We ran optB88-vdW on Pd9CuZn2 (space group P4/mmm) and found that its density of states within about 0.4 eV of the Fermi level is 0.842 states/eV per atom. We ran r2SCAN+rVV10 on Ru substituting for Fe (next to 4 Fe and 8 Pd) in Fe3Pd4Ni (space group C2/m) (1 in 12) and found that its density of states within about 0.4 eV of the Fermi level is 0.669 states/eV per atom, its spin polarisation near the Fermi level is -57.73 %, its net spin moment of the cell is 46.03 μB and its largest spin moment on one atom is 3.487 μB. When a neutral Nb-on-vanadium antisite defect (Nb_V) in C5Nb3VW (space group R3m, No. 160) (40 atoms/cell) is calculated with r2SCAN-L, the density of states within about 0.4 eV of the Fermi level is 0.428 states/eV per atom. When Ag3AuBa8 (space group R-3m, No. 166) is calculated with HSE06, the density of states within about 0.4 eV of the Fermi level is 0.885 states/eV per atom. We ran r2SCAN on W substituting for Ta (next to 6 Al and 6 Ta) in Ta2Al (space group I41/amd) (1 in 16) and found that its density of states within about 0.4 eV of the Fermi level is 0.485 states/eV per atom. When Ag2BaSn3 (space group P6/mmm, No. 191) is calculated with vdW-DF3-opt1, the density of states within about 0.4 eV of the Fermi level is 0.405 states/eV per atom. When a neutral As interstitial (As_i) in As5Ca8P (space group I-4, No. 82) (28 atoms/cell) is calculated with WC, the density of states within about 0.4 eV of the Fermi level is 0.273 states/eV per atom. We ran r2SCAN on Hf6Fe5Ni (space group C2/m) and found that its density of states within about 0.4 eV of the Fermi level is 0.576 states/eV per atom. We ran LDA on RuRhAl12 (space group Amm2) and found that its density of states within about 0.4 eV of the Fermi level is 0.330 states/eV per atom. When FeMnNi4Pt2 (space group Pmm2, No. 25) is calculated with r2SCAN+rVV10, the density of states within about 0.4 eV of the Fermi level is 0.496 states/eV per atom, the spin polarisation near the Fermi level is -35.02 % and the largest spin moment on one atom is 3.909 μB. We ran MS-PBEl on an Ir substitutional on Hf (Ir_Hf) in rock-salt hafnium carbide (space group Fm-3m, No. 225) (1 of 16 replaced) and found that its density of states within about 0.4 eV of the Fermi level is 0.242 states/eV per atom. When a neutral Si vacancy defect (Vac_Si) in Al4PdSi (space group I41/amd, No. 141) (48 atoms/cell) is calculated with r2SCAN, the density of states within about 0.4 eV of the Fermi level is 0.264 states/eV per atom. We ran r2SCAN+rVV10 on IrNiSrZn (space group R3m, No. 160) and found that its density of states within about 0.4 eV of the Fermi level is 0.593 states/eV per atom. We ran r2SCAN on Ba2Pt3Si4Zn (space group P-4m2, No. 115) and found that its density of states within about 0.4 eV of the Fermi level is 0.444 states/eV per atom. When Al2CuIr2NiTi2 (space group P-4m2, No. 115) is calculated with PBEsol, the density of states within about 0.4 eV of the Fermi level is 0.707 states/eV per atom. When an In substitutional on Mg (In_Mg) in MgSn2 (space group R32, No. 155) (1 of 8 replaced) is calculated with rev-vdW-DF2 (remark: doubtful), the density of states within about 0.4 eV of the Fermi level is 0.438 states/eV per atom. We ran HISS on CoIn8Y2 (space group Cmmm, No. 65) and found that its density of states within about 0.4 eV of the Fermi level is 0.311 states/eV per atom. We ran PBEsol on a Hg substitutional on Ga (Hg_Ga) (next to 4 Au and 8 Rh) in AuGa2MnRh4 (space group P4/mmm, No. 123) (1 of 8 replaced) and found that its density of states within about 0.4 eV of the Fermi level is 0.711 states/eV per atom, its spin polarisation near the Fermi level is 32.06 %, its net spin moment of the cell is 10.32 μB and its largest spin moment on one atom is 2.917 μB. We ran PBEsol on AlC2Mo2Ti (space group P63/mmc, No. 194) (remark: doubtful: the average over energy may be far from the value at the Fermi level itself, and can even change the other way) and found that its density of states within about 0.4 eV of the Fermi level is 0.438 states/eV per atom. When O6ReSr2Zn (space group I4/m, No. 87) is calculated with r2SCAN, the density of states within about 0.4 eV of the Fermi level is 0.302 states/eV per atom, the spin polarisation near the Fermi level is 91.93 % and the largest spin moment on one atom is 0.802 μB. We ran r2SCAN on a Ga substitutional on Sb (Ga_Sb) in Bi2Hf4PSb (space group P-3m1, No. 164) (1 of 4 replaced) and found that its density of states within about 0.4 eV of the Fermi level is 0.383 states/eV per atom. When a Nb substitutional on Ta (Nb_Ta) in SbTaTi2 (space group P42/mmc, No. 131) (1 of 8 replaced) is calculated with MS-PBEl, the density of states within about 0.4 eV of the Fermi level is 1.244 states/eV per atom. When Sn substituting for Ta (site 1 of 2) in HfTa2MoC4 (space group I-4m2) (10% Sn) is calculated with PBEsol, the density of states within about 0.4 eV of the Fermi level is 0.337 states/eV per atom. We ran BEEF-vdW on AlInZnZr (space group Pmmm, No. 47) and found that its density of states within about 0.4 eV of the Fermi level is 0.285 states/eV per atom.